{"formula": "Cs2ZrO3", "sg": "Cmcm", "xc": "r²SCAN+rVV10", "formation energy [eV/atom]": -2.73}
{"formula": "RbNa(NO3)2", "sg": "Cm", "xc": "r²SCAN", "formation energy [eV/atom]": -1.00}
{"formula": "beta-Ni3Sb", "sg": "Fm-3m", "experiment": "Ni3Sb (δ, Pmmn): formation enthalpy -75.3 kJ/mol, or -0.195 eV/atom", "xc": "r²SCAN", "formation energy [eV/atom]": -0.06}
{"formula": "calcium hydroxide", "sg": "Fdd2", "experiment": "Ca(OH)2 (portlandite, P-3m1): formation enthalpy -985.2 kJ/mol (298.15 K)", "xc": "r²SCAN+rVV10", "formation energy [eV/atom]": -2.00}
{"formula": "PbK4O4", "sg": "I-4", "case": "no spin", "xc": "GGA-PBE", "formation energy [eV/atom]": -1.16}
{"formula": "KSbS2", "sg": "C2/c", "xc": "r²SCAN", "formation energy [eV/atom]": -0.87}
{"formula": "1T-SnSe2", "sg": "P-3m1", "experiment": "formation enthalpy -124.7 kJ/mol (298 K)", "xc": "optB86b-vdW", "formation energy [eV/atom]": -0.34}
{"formula": "TlCrS2O8", "sg": "P-3", "xc": "r²SCAN", "formation energy [eV/atom]": -1.66}